Simulation summary

We ran r2SCAN on NaPO₃NH₃ (monosodium phosphoramidate) (P6₃) and found that its splitting of the top two valence bands is 0.00 eV.
When Fr₂NaBiI₆ (Fm3̄m) is calculated with r2SCAN+rVV10, the splitting of the top two valence bands is 0.00 eV.
When Na₅SbO₅ (C2/c) is calculated with r2SCAN, the splitting of the top two valence bands is 0.00 eV.
When NaHgBr3 (P-1) is calculated with r2SCAN+rVV10, the splitting of the top two valence bands is 0.08 eV.